crystal & space group & case & functional & remark & conduction-band effective mass [mₑ] & lab value \\
\hline
ordered Mg0.5Zn0.5Te & P-4m2 & - & LDA & - & 0.11 & - \\
BaSrPb2O6 & Imm2 & +1.5% shear strain between [100] and [010] & PBEsol & - & 0.47 & - \\
Ag5Cl2PS4 & Amm2 & +2% [001] uniaxial strain & PBE+D3 & - & 0.24 & - \\
CdMg2S3SeZn & Cm & under biaxial strain of +2.4% in the (001) plane & r2SCAN & - & 0.22 & - \\
KLiTa2O6 & R3 & - & PBE & - & 0.66 & - \\
InZnSiN3 & Cc & -1.2% biaxial strain in the (001) plane & PBEsol & - & 0.23 & - \\
Ba3O2S & I4/mmm & - & PW91 & - & 0.46 & - \\
cubic perovskite CsF3Zn & - & - & PBEsol & - & 0.39 & - \\
N8Si5Ti & I-4 & - & PBEsol & doubtful & 3.39 & - \\
ScGaMgO4 & R3m & +3% biaxial strain in the (10-10) plane & PBE & - & 0.39 & - \\
hexagonal GaInO3 & - & - & PBEsol & - & 0.19 & - \\
HfO8TiZr2 & Cmm2 & under biaxial strain of -4.5% in the (001) plane, other dimensions fixed & PBEsol & doubtful & 1.20 & - \\
HfSSe & - & 2D form & PBEsol & doubtful & 0.35 & - \\
GeO4Zr & R-3m & - & SCAN & - & 0.72 & - \\
BaTiO3 & Pm-3m & on the lattice of PbTiO3 & PBEsol & - & 0.55 & unstrained BaTiO3 (P4mm): electron mass = 6.5 m_e \\
MnPSe3 & R-3 & shear strain of +4.5% between the [11-20] and [1-100] directions & rev-vdW-DF2 & doubtful & 2.00 & - \\
AlSb & F-43m & +3% biaxial strain in the (110) plane & PBE & - & 0.06 & unstrained AlSb (zincblende, F-43m): electron mass = 0.4 m_e \\
Al3As2Sb & P3m1 & - & PBEsol & doubtful & 0.10 & - \\
MoSe6Te2W3 & Pmm2 & shear strain of +3.6% between the [010] and [001] directions & optB88-vdW & - & 0.69 & - \\
KRbY2Cd2As4 & Cm & - & PBEsol & doubtful & 0.33 & - \\
CNa2SZn2 & P4mm & - & PBEsol & - & 0.16 & - \\
BaFe2O6Sn & R3 & - & PBEsol & doubtful & 0.66 & - \\
Al2Ga3InP6 & Cm & - & PBE & - & 0.13 & - \\
Ga6Se5S & Cm & - & r2SCAN+D4 & doubtful & 0.15 & - \\
La4Y2O9 & R3 & +0.5% biaxial strain in the (0001) plane & PBEsol & - & 1.09 & - \\
SiGe5N8 & Pm & +0.75% shear strain between [010] and [001] & PBE & - & 0.27 & - \\
bulk Janus 3R-MoSSe & - & under biaxial strain of +2% in the (0001) plane & PBE & doubtful & 0.71 & - \\
BaHfO6SrTi & Pmmm & +0.75% [001] uniaxial strain & PBEsol & - & 0.65 & - \\
IInTe & P21/c & - & PBE+D3(BJ) & - & 1.07 & - \\
GeSi5 & P2/m & pressurized to 2 GPa & GFN1-xTB (tight binding) & - & 0.38 & - \\
ordered Ge0.5Sn0.5O2 & P312 & - & PBEsol & - & 0.45 & - \\
fluorite CdF2 & - & pressurized to 4 GPa & PBE+D3 & - & 0.38 & CdF2 (Fm-3m) at ambient pressure: electron mass = 0.4 m_e \\